First-principles data

[HSE06 on r2SCAN geometries] reduced-density amorphous InGaZnO4 (ρ = 5.24 g cm⁻³), Zn atom (neighbours O at 1.96, 1.98 and 1.98 Å; nearest metal Zn at 2.94 Å; 1.77 Å from the defect) at an O vacancy (charge +1; the missing O was bonded to 2 Ga and 1 Zn; nearest metals Zn at 1.8 Å, Ga at 1.8 Å, Ga at 2.8 Å, Ga at 3.7 Å and In at 3.9 Å) (remark: a learned potential made the glass; this form is never the stable one in HSE06): atomic s spin population ρ_s in the PAW sphere = 0.021 electrons, p contribution to the atom's net spin in its projector augmented-wave (PAW) sphere = 0.023 electrons, on-site d spin population (PAW sphere) = 0.011 electrons